Computed values

FePd (space group R-3m), alternating spin-up and spin-down (0001) planes by DFT (PBEsol) → density of electronic states g(E) within roughly 0.4 eV on either side of the Fermi level 1.082 states/eV per atom, maximum local spin moment 2.819 Bohr magnetons, energy relative to the ferromagnetically initialized state 25.89 meV per Fe atom [experiment: FePd (CuAuI type, P4/mmm): ordered moment = 2.85 μB (for Fe)]
LiNbO3 (space group P4mm), +1.12% [001]/[110] shear strain by revPBE (remark: doubtful: it relaxed to a cell whose proportions differ from the given one's by over 8%) → theoretical band-gap energy 2.15 eV [experiment: LiNbO3 (R3c): optical gap = 3.72 eV (single crystal, undoped)]
phoenicochroite (CrPb2O5) by DFT (r2SCAN) → minimum optical phonon frequency ω_min at the Γ point (imaginary modes negative) 39.98 cm-1, mean clamped-ion dielectric constant 4.920, isotropically averaged refractive index n(λ → ∞) 2.218 [experiment: refractive index = 2.44 (phoenicochroite, at 589 nm, middle principal value)]
TlInSSe (space group P4/mmm) by PET-OMAD-S (machine-learned potential) → elastic modulus C44 14.37 GPa, Poisson's ratio from the Hill-averaged bulk and shear moduli 0.378, longitudinal sound speed in the polycrystalline material 3.216 km s⁻¹, transverse acoustic velocity v_T in polycrystalline form 1.424 km s⁻¹, θ_D from elastic constants 165.8 K
V2ZrTi2N5 (space group Cm) by rev-vdW-DF2 → density of electronic states g(E) within roughly 0.2 eV on either side of the Fermi level 0.614 states/eV per atom
ordered YTa0.5Nb0.5O4 (space group C2), (001) biaxial strain, ε = +1% by DFT (PBEsol) → orientationally averaged effective hole mass (harmonic average) 1.820 m0, elastic strain energy 1.547 meV/atom, mean in-plane normal stress in the tension-positive convention 2.264 GPa
EuZn3 (space group Fm-3m) by PET-OMat-S (machine-learned potential) → E_f -0.20 eV per atom
6H-SiC (space group P63mc), started as P63mc by Vashishta (force field) → energy relative to the R3m phase 0.73 meV/atom